- rubidium copper oxide (RbCuO) (I4/mmm): DFT (r2SCAN) mass-specific isochoric heat capacity at 298 K 0.396 J g⁻¹ K⁻¹
- LaYO3 (P21/m): DFT (r2SCAN) mass-specific isochoric heat capacity at 298 K 0.374 J g⁻¹ K⁻¹
- NbCa2O3N (Cmc21): DFT (r2SCAN) mass-specific isochoric heat capacity at 298 K 0.580 J g⁻¹ K⁻¹
- aluminum niobium oxide (AlNbO4) (Pbcn): DFT (r2SCAN) mass-specific isochoric heat capacity at 298 K 0.570 J g⁻¹ K⁻¹
- MgTe6O13 (R-3): DFT (r2SCAN) mass-specific isochoric heat capacity at 298 K 0.393 J g⁻¹ K⁻¹
- rocksalt BaPo: r²SCAN+rVV10 mass-specific isochoric heat capacity at 298 K 0.143 J g⁻¹ K⁻¹
- scandium titanium oxide (Sc2TiO5) (Cmc21): DFT (r2SCAN) mass-specific isochoric heat capacity at 298 K 0.680 J g⁻¹ K⁻¹
- CuSeO3 (P21/c): r²SCAN+rVV10 mass-specific isochoric heat capacity at 298 K 0.500 J g⁻¹ K⁻¹